## net deposition reaction MoI4 (g) + 2 SiH4 (g) -> MoSi2 (s) + 4 H2 (g) + 2 I2 (g)
rev-vdW-DF2 results
remark: this method missed its lab check, putting depositions too far uphill
reaction energy (electronic): -0.84 eV
free energy of reaction, ΔGr, at 200 °C and a partial pressure of 1 bar for each gas: -2.32 eV
free energy of reaction, ΔGr, at 300 °C and a partial pressure of 1 bar for each gas: -2.59 eV
free energy of reaction, ΔGr, at 400 °C and a partial pressure of 1 bar for each gas: -2.88 eV